Relaxed structures from a DFT study of these cases:
- C on O's site with added F near the interface of amorphous HfO2 on amorphous InGaZnO4
- C on O's site near the interface of amorphous HfO2 on amorphous InGaZnO4

They can include metastable forms and reference structures, such as a clean host or a free molecule. Learned potentials proposed many of the starting structures, and made any amorphous part.

A periodic cell (CGa20Hf40In20O159Zn20, charge +4), relaxed in r2SCAN:
260
Lattice="11 0 0 0 11 0 0 0 26.3517" pbc="T T T"
O 7.858 1.031 0.081
O 6.033 8.383 0.117
In 1.725 9.289 0.227
O 5.192 0.075 0.444
O 4.41 5.648 0.433
Ga 0.852 4.334 0.682
O 3.432 8.237 0.663
O 10.321 5.543 0.814
In 9.534 2.132 0.878
Zn 5.24 2.002 0.999
O 0.212 7.901 1.169
O 7.613 9.745 1.55
Zn 6.976 7.511 1.59
O 7.154 5.422 1.728
In 4.843 9.572 1.805
In 1.887 1.027 1.867
In 9.696 9.522 1.875
O 0.777 10.242 1.863
O 0.757 2.836 1.952
O 1.813 5.373 1.957
Zn 7.283 0.583 2.082
In 3.643 6.568 2.135
O 3.647 2.173 2.173
Ga 8.998 5.49 2.169
O 6.583 2.394 2.431
O 8.734 7.409 2.396
O 9.289 0.791 2.593
O 9.195 3.641 2.611
Ga 0.688 6.78 2.564
Zn 2.886 3.783 2.839
O 5.321 7.744 2.769
O 3.23 10.479 2.807
Zn 6.133 4.195 2.881
O 2.072 7.76 3.251
O 5.825 10.87 3.404
O 4.464 4.867 3.481
Ga 1.69 9.606 3.546
O 10.433 5.91 3.64
Zn 4.257 1.018 3.691
In 0.067 3.824 3.728
Zn 8.126 2.501 3.874
O 10.362 9.242 3.933
O 1.245 0.651 4.051
In 10.207 0.365 4.503
O 1.933 4.021 4.551
In 9.122 7.578 4.568
In 5.845 7.29 4.695
Ga 6.827 10.434 4.841
O 7.516 6.052 4.92
O 7.328 8.725 4.973
O 6.808 3.288 5.119
O 8.175 0.721 5.175
O 10.162 2.658 5.154
O 3.938 6.693 5.268
O 3.764 1.908 5.393
O 2.243 9.498 5.374
In 3.633 4.628 5.519
In 2.063 0.643 6.006
Zn 5.487 2.183 6.095
Ga 3.089 8.058 6.109
Ga 7.228 4.73 6.165
O 5.95 0.159 6.34
O 0.03 10.68 6.363
O 9.928 7.503 6.521
Zn 0.413 8.771 6.713
O 4.813 8.572 6.767
Ga 10.661 3.133 6.86
Ga 7.751 1.039 7.009
O 5.574 5.084 6.971
O 1.859 7.545 7.346
O 1.028 1.964 7.472
O 0.089 4.807 7.525
Ga 4.833 10.25 7.507
O 3.125 4.457 7.582
O 8.402 4.857 7.589
Zn 5.616 7.04 7.619
O 9.243 2.173 7.658
Ga 9.749 6.133 7.687
O 3.101 10.819 7.734
O 6.556 2.273 7.79
O 8.405 10.564 7.904
Zn 1.737 5.779 8.061
In 10.362 0.331 8.185
Zn 2.369 2.875 8.457
Ga 4.822 4.509 8.68
O 7.211 7.372 8.654
O 0.522 9.576 8.821
In 8.076 3.305 9.096
O 5.678 10.481 9.128
O 4.604 6.371 9.173
In 7.5 9.306 9.228
O 4.178 2.819 9.341
Ga 2.267 10.114 9.28
Zn 5.66 1.435 9.462
O 10.146 6.793 9.46
O 6.364 4.454 9.943
O 3.582 8.987 9.946
O 9.883 1.039 10.046
O 2.099 5.964 10.054
Ga 10.755 8.494 10.137
O 2.089 0.61 10.293
O 1.537 3.209 10.37
Ga 3.368 7.217 10.369
O 7.278 1.843 10.47
In 6.408 6.549 10.457
Zn 0.498 1.642 10.603
O 9.152 9.334 10.697
O 9.262 3.894 10.801
Ga 9.652 5.688 10.887
O 6.445 8.832 11.098
Ga 4.868 9.956 11.066
In 3.314 2.081 11.162
Ga 1.634 4.766 11.335
O 1.136 8.42 11.286
O 4.892 0.816 11.377
In 8.59 0.538 11.526
O 8.169 6.47 11.647
Zn 6.752 3.165 11.801
O 4.571 6.688 11.78
O 0.079 5.459 12.046
O 3.065 3.945 12.41
In 8.259 8.486 12.483
O 10.845 1.246 12.609
O 4.117 9.379 12.668
In 9.816 3.229 12.846
Ga 4.373 5.203 12.814
C 1.075 0.882 13.032
O 8.054 2.096 13.003
O 1.382 10.684 12.963
O 6.013 4.384 13.095
Ga 1.021 8.563 13.096
O 8.157 10.501 13.291
Zn 5.304 8.164 13.442
O 1.826 6.832 13.546
O 10.211 8.252 13.588
Zn 7.506 5.797 13.697
O 0.648 3.726 13.888
O 9.211 4.866 13.949
O 7.011 7.626 13.866
Hf 0.227 5.705 14.208
Zn 3.367 10.166 14.2
Hf 2.114 2.437 14.595
O 4.287 5.804 14.577
Zn 9.745 9.761 14.696
Hf 7.511 0.999 14.774
O 1.842 8.921 14.855
O 3.274 0.811 15.062
O 6.02 2.408 15.263
Hf 2.914 7.19 15.331
O 4.484 8.541 15.314
O 8.942 2.453 15.532
Hf 5.404 4.324 15.492
O 0.22 10.797 15.478
O 3.509 3.291 15.749
O 7.142 5.274 15.674
O 5.941 10.887 15.719
O 1.622 5.595 15.795
O 10.145 6.082 15.899
O 8.7 10.907 15.899
O 0.982 2.202 16.14
Hf 8.975 4.441 16.16
Hf 4.734 1.403 16.508
Hf 10.181 1.179 16.642
Hf 5.823 9.042 16.797
Hf 1.055 9.594 16.855
O 7.483 8.037 16.953
O 2.235 7.769 17.18
O 10.627 8.178 17.224
O 10.815 4.157 17.407
O 5.38 4.331 17.44
Hf 0.523 6.332 17.469
Hf 1.861 3.368 17.645
O 4.984 7.384 17.767
O 8.226 4.649 17.949
O 2.418 10.398 18.042
O 10.535 10.615 17.983
O 5.943 1.487 18.069
O 3.491 2.193 18.141
Hf 6.649 6.091 18.179
O 9.343 1.952 18.319
Hf 8.922 8.712 18.282
O 5.118 9.897 18.498
O 2.032 5.183 18.562
O 7.927 10.389 18.695
O 1.057 2.16 18.921
Hf 3.493 8.489 19.013
Hf 5.249 3.207 19.233
Hf 9.873 3.777 19.287
O 10.533 6 19.252
O 8.01 7.15 19.257
Hf 9.61 0.463 19.717
Hf 2.579 0.816 19.682
O 5.782 5.3 19.746
O 1.582 7.817 19.679
Hf 6.319 0.236 19.835
O 9.907 8.768 20.061
O 6.841 2.5 20.229
O 4.542 1.279 20.334
Hf 1.357 5.81 20.437
O 8.606 4.734 20.471
O 2.986 9.928 20.516
O 0.473 0.12 20.596
O 4.223 7.573 20.604
O 9.681 2.247 20.788
O 4.096 3.806 20.776
O 0.414 4.076 20.755
Hf 9.217 6.635 20.93
O 8.087 0.2 21.035
Hf 0.685 9.112 21.11
O 2.284 1.926 21.41
O 5.973 9.877 21.43
Hf 4.661 5.698 21.611
Hf 7.605 3.537 21.799
O 0.132 6.963 21.758
Hf 0.404 2.253 21.881
O 7.914 7.784 21.902
O 2.546 5.934 22.007
Hf 4.152 9.198 22.245
Hf 4.126 2.321 22.339
O 6.5 5.171 22.284
Hf 7.883 9.739 22.449
O 2.065 8.671 22.571
O 10.07 9.513 22.588
O 4.03 0.191 22.815
O 8.921 5.515 22.825
O 6.165 2.419 22.886
O 5.059 7.36 23.058
O 4.139 4.27 23.202
O 8.726 2.835 23.333
O 0.58 0.797 23.443
O 0.431 3.388 23.52
Hf 1.534 6.948 23.492
Hf 7.246 6.673 23.567
O 8.511 0.045 24.061
O 7.212 8.718 24.138
O 3.274 2.094 24.295
Hf 9.679 4.394 24.393
Hf 10.396 10.401 24.406
O 6.122 0.275 24.547
O 3.95 9.232 24.481
Hf 7.278 1.987 24.612
O 0.093 5.993 24.59
O 2.95 6.316 24.725
Hf 4.125 0.209 24.854
O 5.885 5.819 24.878
O 0.619 8.59 24.891
Hf 1.203 2.031 24.991
Hf 3.988 4.315 25.174
O 8.506 6.328 25.222
Hf 4.59 7.405 25.296
O 5.565 3.039 25.731
O 8.216 3.602 25.662
Hf 7.265 10.003 25.8
O 10.81 0.762 25.938
O 10.739 3.288 25.905
Hf 10.164 7.246 25.873
O 9.305 9.211 25.94
O 2.247 3.671 25.996
O 2.385 0.349 26.096
Zn 6.8 4.804 26.274

A periodic cell (CGa20Hf40In20O159Zn20, charge +4), relaxed in r2SCAN:
260
Lattice="11 0 0 0 11 0 0 0 26.3517" pbc="T T T"
O 7.806 0.991 0.058
O 5.992 8.352 0.134
In 1.687 9.257 0.221
O 5.145 0.063 0.439
O 4.373 5.64 0.439
Ga 0.831 4.316 0.683
O 3.394 8.211 0.677
O 10.298 5.538 0.843
In 9.471 2.13 0.857
Zn 5.209 1.994 1.005
O 0.178 7.898 1.162
O 7.599 9.733 1.545
Zn 6.964 7.537 1.637
O 7.136 5.439 1.773
In 4.805 9.557 1.795
In 1.876 1.017 1.855
In 9.684 9.53 1.885
O 0.76 10.239 1.861
O 0.758 2.83 1.954
O 1.789 5.359 1.964
Zn 7.253 0.576 2.05
O 3.629 2.162 2.169
Ga 8.98 5.512 2.209
In 3.641 6.546 2.173
O 6.586 2.404 2.387
O 8.738 7.439 2.417
Ga 0.672 6.777 2.549
O 9.269 0.811 2.601
O 9.199 3.657 2.611
O 5.306 7.761 2.801
O 3.219 10.472 2.814
Zn 2.863 3.758 2.861
Zn 6.142 4.193 2.958
O 2.047 7.759 3.252
O 5.833 10.881 3.396
O 4.428 4.845 3.48
Ga 1.671 9.604 3.553
Zn 4.255 1.012 3.68
In 0.067 3.843 3.713
O 10.424 5.93 3.66
Zn 8.139 2.492 3.819
O 10.39 9.292 3.958
O 1.275 0.674 4.051
In 10.262 0.411 4.535
O 1.917 4.006 4.585
In 9.154 7.624 4.594
In 5.847 7.402 4.748
Ga 6.898 10.511 4.808
O 7.52 6.155 4.913
O 6.814 3.406 5.001
O 7.385 8.805 4.989
O 8.247 0.794 5.176
O 10.217 2.694 5.179
O 3.919 6.714 5.225
O 3.826 1.934 5.375
O 2.243 9.518 5.377
In 3.619 4.656 5.526
In 2.121 0.698 6.002
Zn 5.575 2.223 6.027
Ga 7.263 4.8 6.12
Ga 3.095 8.071 6.093
O 6.039 0.226 6.298
O 0.09 10.795 6.459
O 9.983 7.612 6.551
O 4.888 8.549 6.693
Ga 10.797 3.22 6.842
Zn 0.456 8.888 6.766
Ga 7.961 1.128 7.017
O 5.645 5.166 6.988
O 1.923 7.663 7.419
Ga 4.942 10.253 7.383
O 1.158 2.046 7.459
O 0.173 4.896 7.534
O 8.507 4.954 7.483
O 6.733 2.39 7.643
O 3.17 4.567 7.596
O 9.416 2.268 7.723
Ga 9.847 6.231 7.708
Zn 5.69 7.085 7.679
O 3.223 10.808 7.676
O 8.608 10.734 8.032
Zn 1.797 5.881 8.113
In 10.582 0.533 8.358
Zn 2.4 2.996 8.542
O 7.343 7.358 8.645
Ga 4.901 4.58 8.682
O 0.645 9.664 8.934
O 5.89 10.437 8.949
In 8.232 3.515 9.024
In 7.732 9.275 9.144
Zn 5.883 1.52 9.244
O 4.331 2.852 9.168
Ga 2.434 10.107 9.219
O 4.723 6.412 9.276
O 10.3 6.893 9.491
O 6.5 4.55 9.944
O 3.718 8.982 9.954
O 2.147 5.975 10.076
O 10.213 1.123 10.315
O 7.49 2.007 10.283
Ga 10.92 8.569 10.259
O 2.426 0.492 10.374
O 1.642 3.031 10.426
Ga 3.423 7.218 10.422
In 6.559 6.623 10.513
O 9.452 4.029 10.712
O 9.254 9.366 10.693
Ga 5.11 10.083 10.721
O 5.265 0.901 11.041
Ga 9.899 5.785 10.953
In 3.617 2.151 11.066
O 6.508 8.839 11.054
Zn 0.878 1.175 11.164
Ga 1.781 4.636 11.332
In 8.537 0.586 11.36
O 1.299 8.414 11.465
Zn 6.922 3.264 11.705
O 8.377 6.536 11.69
O 3.512 4.143 11.935
O 4.6 6.924 11.927
O 0.305 5.53 12.121
In 10.041 3.054 12.545
In 8.365 8.591 12.571
O 4.273 10.036 12.555
Ga 4.546 5.308 12.828
O 3.208 1.023 12.95
O 8.178 2.154 12.903
O 0.101 1.089 12.999
O 6.231 4.51 13.019
O 7.949 10.595 13.066
O 1.21 3.421 13.226
Ga 1.029 8.088 13.254
Zn 5.346 8.242 13.299
C 3.559 10.817 13.27
O 10.305 8.692 13.473
Zn 7.821 5.797 13.591
O 1.953 6.553 13.805
O 7.049 7.585 13.762
O 9.552 4.566 13.921
Zn 10.411 10.517 14.019
Hf 0.633 5.09 14.303
Hf 1.624 1.765 14.429
Hf 7.625 0.946 14.677
O 4.324 5.509 14.672
Zn 3.133 9.99 14.94
O 5.898 2.235 14.997
O 4.465 8.403 15.008
O 1.702 8.69 15
Hf 5.726 4.194 15.305
O 9.237 0.048 15.435
O 7.363 5.24 15.513
O 0.885 0.177 15.557
O 0.412 2.839 15.602
O 3.082 2.416 15.663
Hf 3.117 6.976 15.678
O 6.301 10.796 15.739
O 8.678 2.439 15.766
O 10.448 5.917 15.761
O 1.889 5.193 16.027
Hf 9.122 4.354 16.102
Hf 4.76 1.29 16.515
O 3.862 10.555 16.573
Hf 10.262 1.326 16.737
Hf 5.574 9.114 16.76
Hf 0.833 9.461 16.896
O 7.165 7.921 17.073
O 5.411 4.146 17.224
Hf 1.879 3.347 17.314
O 1.983 7.636 17.257
O 10.432 8.006 17.278
O 4.489 7.341 17.367
Hf 0.456 6.205 17.54
O 10.747 4.098 17.551
O 10.303 10.525 17.8
O 8.222 4.686 17.878
O 5.852 1.383 18.099
O 0.98 1.739 18.122
Hf 6.695 6.019 18.092
O 3.435 2.307 18.221
Hf 8.756 8.642 18.259
O 2.023 10.054 18.312
O 9.246 1.881 18.368
O 1.967 5.024 18.618
O 7.793 10.346 18.649
O 5.103 9.618 18.69
Hf 3.317 8.402 19.033
Hf 5.156 3.171 19.179
Hf 9.722 3.699 19.328
O 10.448 5.933 19.328
O 7.958 7.063 19.28
Hf 2.452 0.739 19.584
O 5.645 5.283 19.572
Hf 9.472 0.313 19.695
O 1.485 7.668 19.775
Hf 6.176 0.095 19.854
O 9.815 8.916 19.992
O 6.731 2.466 20.214
O 4.432 1.173 20.312
O 0.397 0.13 20.519
O 8.468 4.668 20.487
Hf 1.27 5.658 20.451
O 4.122 7.496 20.606
O 2.885 9.878 20.561
O 0.329 3.878 20.66
O 9.555 2.127 20.816
O 4.079 3.76 20.78
O 7.959 0.113 21.018
Hf 9.138 6.533 20.977
Hf 0.622 9.075 21.085
O 2.16 1.905 21.246
O 5.887 9.796 21.505
Hf 4.565 5.652 21.591
Hf 7.462 3.445 21.801
O 0.029 6.888 21.78
Hf 0.286 2.11 21.869
O 7.863 7.739 21.907
O 2.449 5.843 22.024
O 6.415 5.142 22.224
Hf 4.018 2.254 22.292
Hf 4.058 9.145 22.258
Hf 7.808 9.687 22.468
O 1.969 8.612 22.577
O 10.03 9.478 22.562
O 3.93 0.145 22.808
O 8.835 5.464 22.837
O 6.033 2.354 22.879
O 4.981 7.303 23.068
O 4.059 4.223 23.194
O 0.56 0.714 23.43
O 8.579 2.798 23.37
O 0.302 3.299 23.489
Hf 1.453 6.893 23.49
Hf 7.157 6.625 23.56
O 7.136 8.645 24.149
O 8.459 10.953 24.059
O 3.173 2.043 24.248
Hf 9.595 4.338 24.402
Hf 10.348 10.337 24.399
O 6.065 0.218 24.53
O 3.877 9.2 24.496
O 0.014 5.937 24.594
Hf 7.144 1.973 24.65
O 2.889 6.289 24.732
Hf 4.062 0.183 24.843
O 5.818 5.751 24.873
O 0.561 8.536 24.897
Hf 1.137 2.003 24.973
Hf 3.945 4.297 25.158
O 8.431 6.272 25.237
Hf 4.532 7.372 25.313
O 5.492 2.973 25.692
O 8.158 3.562 25.722
Hf 7.226 9.96 25.791
O 10.738 0.741 25.906
O 10.698 3.282 25.911
Hf 10.104 7.202 25.884
O 9.255 9.161 25.934
O 2.203 3.64 25.972
O 2.33 0.325 26.092
Zn 6.808 4.863 26.304

A periodic cell (CGa20Hf40In20O159Zn20, charge +4), relaxed in r2SCAN:
260
Lattice="11 0 0 0 11 0 0 0 26.3517" pbc="T T T"
O 7.874 1.022 0.057
O 6.051 8.379 0.111
In 1.721 9.291 0.247
O 4.425 5.668 0.447
O 5.192 0.085 0.466
Ga 0.842 4.353 0.704
O 3.433 8.237 0.687
O 10.312 5.567 0.832
In 9.52 2.156 0.887
Zn 5.248 2.022 1.02
O 0.199 7.925 1.172
O 7.617 9.759 1.541
Zn 6.974 7.521 1.615
O 7.152 5.432 1.752
In 4.837 9.578 1.819
In 1.881 1.038 1.888
In 9.695 9.557 1.888
O 0.77 10.261 1.869
O 0.763 2.853 1.971
O 1.808 5.393 1.972
Zn 7.28 0.593 2.066
O 3.649 2.173 2.176
Ga 8.993 5.511 2.19
In 3.651 6.566 2.179
O 6.625 2.415 2.388
O 8.745 7.439 2.393
O 9.288 0.814 2.61
O 9.21 3.663 2.624
Ga 0.68 6.802 2.566
O 5.326 7.765 2.789
O 3.225 10.476 2.82
Zn 2.885 3.776 2.86
Zn 6.159 4.199 2.958
O 2.058 7.782 3.26
O 5.832 10.892 3.403
O 4.448 4.862 3.481
Ga 1.677 9.622 3.573
Zn 4.244 1.01 3.695
In 0.071 3.85 3.746
O 10.428 5.934 3.654
Zn 8.151 2.491 3.86
O 10.379 9.272 3.946
O 1.267 0.645 4.075
In 10.231 0.388 4.539
O 1.936 4.013 4.571
In 9.127 7.608 4.569
In 5.83 7.378 4.743
Ga 6.855 10.478 4.831
O 7.488 6.112 4.885
O 6.771 3.359 5.011
O 7.357 8.773 4.974
O 8.2 0.755 5.192
O 10.187 2.645 5.155
O 3.917 6.708 5.233
O 3.784 1.894 5.388
O 2.243 9.503 5.408
In 3.625 4.648 5.544
In 2.101 0.646 6.039
Zn 5.521 2.183 6.045
Ga 7.188 4.776 6.102
Ga 3.079 8.046 6.124
O 5.998 0.157 6.346
O 0.042 10.715 6.415
O 9.949 7.54 6.514
O 4.831 8.556 6.746
Zn 0.439 8.809 6.724
Ga 10.71 3.103 6.857
Ga 7.824 1.023 7.043
O 5.556 5.106 6.972
O 1.853 7.527 7.353
O 1.081 1.955 7.493
O 0.131 4.79 7.458
O 8.435 4.883 7.46
Ga 4.906 10.229 7.511
O 3.113 4.453 7.607
Ga 9.813 6.119 7.617
O 9.31 2.171 7.709
O 6.607 2.313 7.68
Zn 5.601 7.044 7.675
O 3.191 10.849 7.768
O 8.502 10.608 8.004
Zn 1.74 5.776 8.113
In 10.479 0.376 8.293
Zn 2.335 2.89 8.574
O 7.238 7.319 8.636
Ga 4.776 4.549 8.702
O 0.676 9.589 8.848
In 8.054 3.42 8.956
O 5.798 10.469 9.1
O 4.582 6.401 9.236
In 7.636 9.222 9.225
O 4.213 2.811 9.306
Ga 2.399 10.147 9.324
Zn 5.679 1.441 9.354
O 10.304 6.677 9.397
O 6.355 4.511 9.916
O 3.696 9.001 9.994
O 2.127 5.902 10.074
Ga 10.948 8.375 10.065
O 10.099 0.939 10.209
O 7.294 1.96 10.281
O 2.245 0.553 10.477
O 1.546 3.078 10.464
In 6.405 6.604 10.495
Ga 3.311 7.245 10.472
O 9.332 9.083 10.587
O 9.113 3.908 10.757
Ga 9.694 5.658 10.84
Ga 5.009 9.988 11.047
Zn 0.629 1.465 11.092
O 6.523 8.802 11.071
In 3.498 2.132 11.213
O 1.378 8.276 11.229
In 8.435 0.631 11.305
O 5.089 0.849 11.326
Ga 1.704 4.686 11.366
Zn 6.859 3.398 11.637
O 8.209 6.411 11.6
O 4.6 6.774 11.883
O 0.052 5.207 12.028
O 3.268 4.012 12.196
In 8.575 8.334 12.483
In 9.787 3.261 12.73
O 4.339 9.601 12.762
C 2.266 0.296 12.85
O 7.896 2.078 12.903
Ga 4.398 5.246 12.91
O 1.53 10.429 12.862
O 8.328 10.37 12.885
O 10.811 1.431 12.951
Ga 1.191 8.128 13.048
O 6.13 4.484 13.115
Zn 5.468 8.178 13.312
O 10.444 7.587 13.386
O 2.078 6.506 13.451
Zn 7.583 5.837 13.837
O 7.166 7.659 13.839
O 0.685 3.704 13.965
O 9.173 4.737 14.04
Zn 9.759 10.927 13.967
Hf 0.202 5.691 14.231
Hf 6.865 1.258 14.53
Zn 3.905 10.196 14.519
O 4.332 5.554 14.737
O 5.025 2.228 14.754
O 1.823 8.702 14.756
Hf 0.925 1.935 14.876
O 4.629 8.407 15.239
Hf 3.029 7.088 15.341
O 0.044 0.02 15.383
O 8.232 0.121 15.384
Hf 5.668 4.102 15.384
O 2.687 0.249 15.593
O 7.439 2.838 15.561
O 10.172 2.408 15.748
O 5.507 10.912 15.673
O 1.596 5.719 15.828
O 7.119 5.396 15.95
O 10.119 5.957 15.971
O 2.261 2.692 16.118
Hf 9.067 4.203 16.186
Hf 4.224 1.476 16.572
Hf 1.299 9.752 16.666
Hf 9.459 0.75 16.802
Hf 5.888 9.054 16.782
O 7.598 8.137 16.908
O 4.767 3.572 17.021
O 10.797 8.253 17.114
O 2.393 7.881 17.163
O 10.959 4.167 17.519
Hf 0.564 6.389 17.46
O 5.112 7.388 17.68
Hf 1.83 3.416 17.927
O 10.742 10.661 17.877
O 5.712 1.328 18
O 8.42 4.615 17.975
Hf 6.925 6.184 17.959
Hf 9.133 8.707 18.195
O 2.501 10.351 18.152
O 8.242 10.536 18.232
O 9.237 1.963 18.353
O 3.346 2.125 18.451
O 2.122 5.309 18.624
O 5.266 9.76 18.601
O 0.883 2.09 19.035
Hf 3.554 8.435 18.994
Hf 5.231 3.125 19.122
O 5.89 5.021 19.1
O 8.154 7.198 19.209
Hf 9.902 3.706 19.288
O 10.556 6.094 19.277
Hf 9.773 0.403 19.743
O 1.598 7.851 19.692
Hf 6.245 0.23 19.783
Hf 2.537 0.736 19.804
O 9.979 9.109 19.975
O 6.84 2.403 20.15
O 4.572 1.191 20.447
Hf 1.357 5.89 20.444
O 8.644 4.675 20.505
O 4.208 7.372 20.544
O 3.063 9.847 20.577
O 0.613 0.122 20.692
O 0.43 4.117 20.742
O 8.094 0.035 20.799
O 9.697 2.17 20.841
O 4.275 3.831 20.789
Hf 9.217 6.556 20.95
Hf 0.741 9.102 21.14
O 2.32 2.026 21.432
O 5.969 9.882 21.483
Hf 7.527 3.484 21.724
Hf 4.564 5.685 21.73
O 0.097 7.042 21.756
O 7.934 7.794 21.85
Hf 0.429 2.31 21.892
O 6.496 5.217 22.127
O 2.468 5.895 22.088
Hf 4.168 9.231 22.305
Hf 4.14 2.315 22.361
Hf 7.896 9.739 22.397
O 2.089 8.659 22.622
O 10.085 9.543 22.577
O 8.917 5.584 22.85
O 3.991 0.195 22.865
O 6.154 2.41 22.881
O 5.038 7.362 23.083
O 4.119 4.27 23.247
O 8.665 2.903 23.307
O 0.588 0.836 23.451
O 0.401 3.423 23.538
Hf 7.234 6.693 23.543
Hf 1.509 6.961 23.554
O 8.503 0.082 23.999
O 7.231 8.722 24.102
O 3.278 2.108 24.33
Hf 9.652 4.407 24.399
Hf 10.382 10.431 24.393
O 3.966 9.244 24.53
O 6.112 0.29 24.563
Hf 7.276 1.997 24.619
O 0.055 6.012 24.614
O 2.934 6.331 24.763
Hf 4.118 0.227 24.906
O 5.883 5.801 24.852
O 0.603 8.605 24.907
Hf 1.193 2.05 25.011
Hf 3.99 4.31 25.223
O 8.467 6.334 25.241
Hf 4.59 7.401 25.329
O 5.568 3.038 25.736
O 8.218 3.595 25.685
Hf 7.261 10.005 25.787
O 10.795 0.786 25.934
O 10.732 3.315 25.919
Hf 10.126 7.268 25.89
O 9.29 9.239 25.917
O 2.241 3.687 26.023
O 2.37 0.36 26.119
Zn 6.822 4.842 26.285
